Calculated properties

compound & case & theory & remark & initial-state contribution to the O 1s binding energy shift from the average over O atoms in the defect-free film [eV] & initial-state O 1s core-level binding energy shift relative to the same atom in the defect-free structure [eV] \\
\hline
a-InGaZnO₄ (cooling rate 270 K/ps) & O atom (bonded to 2 In and 2 Zn; 3.76 Å from the defect) at an O vacancy holding two H (charge +2; as one H on metal and a hydroxyl; the missing O was bonded to 1 In, 1 Ga and 2 Zn; nearest metals Ga at 1.8 Å, In at 2.1 Å, Zn at 2.4 Å, Zn at 2.5 Å and In at 3.5 Å) & r2SCAN & not checked against measurements; a learned potential made the glass; without the cell's charged background, about 0.2 eV higher per unit of positive charge; with the core hole its sign may differ & 0.20 & 0.05 \\
amorphous indium gallium oxide with an atomic In:Ga ratio of 3:1 & O atom (bonded to 2 In and 1 Ga; 3.65 Å from the defect) at an O vacancy holding one H (charge +1; as H on metal; the missing O was bonded to 3 In and 1 Ga; nearest metals Ga at 1.7 Å, In at 2.2 Å, In at 2.5 Å, Ga at 3.3 Å and In at 3.4 Å) & r2SCAN & not checked against measurements; a learned potential made the glass; without the cell's charged background, about 0.2 eV higher per unit of positive charge; with the core hole its sign may differ & -0.29 & 0.03 \\
a-In–Ga–Zn–O with cation ratio In:Ga:Zn = 5:1:6 & O atom (bonded to 2 In and 2 Zn; 2.73 Å from the defect) at an O vacancy holding one H (charge -1; as H on metal; the missing O was bonded to 2 In and 2 Zn; nearest metals Zn at 1.8 Å, In at 2.0 Å, Zn at 2.3 Å, In at 2.7 Å and In at 3.7 Å) & r2SCAN & not checked against measurements; a learned potential made the glass; it may ionize in a larger cell; metals trap two of the electrons, and in HSE06 such forms are almost never as stable as charge +1; without the cell's charged background, about 0.2 eV higher per unit of positive charge; with the core hole its sign may differ & 0.32 & 0.27 \\
a-In–Ga–Zn–O with cation ratio In:Ga:Zn = 4:1:1 & O atom (bonded to 2 In and 2 Ga; 3.69 Å from the defect) at an O vacancy (charge 0; the missing O was bonded to 3 In and 1 Zn; nearest metals In at 1.7 Å, In at 2.1 Å, Zn at 2.3 Å, In at 2.4 Å and Zn at 3.3 Å) & r2SCAN & not checked against measurements; a learned potential made the glass; it may ionize in a larger cell; with the core hole its sign may differ & 0.54 & 0.01 \\
a-In–Ga–Zn–O with cation ratio In:Ga:Zn = 1:1:2 & O atom (bonded to 1 In, 1 Ga and 2 Zn; 3.55 Å from the defect) at interstitial H (charge +1; as a hydroxyl; nearest metals Ga at 2.3 Å, Zn at 2.4 Å, Ga at 2.7 Å, Zn at 2.9 Å and Ga at 3.6 Å) & r2SCAN & not checked against measurements; a learned potential made the glass; without the cell's charged background, about 0.2 eV higher per unit of positive charge; with the core hole its sign may differ & 0.25 & -0.01 \\
amorphous indium zinc oxide with an atomic In:Zn ratio of 1:3 & O atom (bonded to 4 Zn; to 1 In and 4 Zn without the defect; 2.71 Å from the defect) at interstitial H (charge -1; as H on metal; nearest metals Zn at 1.7 Å, Zn at 1.8 Å, In at 2.7 Å, Zn at 2.7 Å and Zn at 2.9 Å) & r2SCAN & not checked against measurements; a learned potential made the glass; usually not the lowest form at this charge; without the cell's charged background, about 0.2 eV higher per unit of positive charge; with the core hole its sign may differ & -0.30 & -0.25 \\
amorphous In-Ga-Zn oxide (In:Ga:Zn = 3:1:2) & O atom (bonded to 4 In; 2.93 Å from the defect) at an O vacancy holding one H (charge +1; as H on metal; the missing O was bonded to 3 In and 1 Zn; nearest metals Zn at 2.0 Å, In at 2.2 Å, In at 2.5 Å, In at 2.5 Å and In at 3.6 Å) & r2SCAN & not checked against measurements; a learned potential made the glass; without the cell's charged background, about 0.2 eV higher per unit of positive charge; with the core hole its sign may differ & 0.34 & 0.22 \\
a-In–Ga–Zn–O with cation ratio In:Ga:Zn = 5:1:3 & O atom (bonded to 3 In; 1.69 Å from the defect) at interstitial H (charge +1; as a hydroxyl; nearest metals In at 2.5 Å, In at 2.5 Å, In at 3.0 Å, In at 3.0 Å and In at 3.0 Å) & r2SCAN & not checked against measurements; a learned potential made the glass; without the cell's charged background, about 0.2 eV higher per unit of positive charge; with the core hole its sign may differ & -0.63 & 0.21 \\
a-In–Ga–Zn–O with cation ratio In:Ga:Zn = 3:1:1 & O atom (bonded to 2 In and 1 Zn; 3.08 Å from the defect) at an O vacancy holding one H (charge -1; as H on metal; the missing O was bonded to 3 In and 1 Ga; nearest metals Ga at 1.4 Å, In at 2.0 Å, In at 2.5 Å, In at 3.6 Å and Ga at 3.9 Å) & r2SCAN & not checked against measurements; a learned potential made the glass; metals trap two of the electrons, and in HSE06 such forms are almost never as stable as charge +1; without the cell's charged background, about 0.2 eV higher per unit of positive charge; with the core hole its sign may differ & -0.24 & 0.13 \\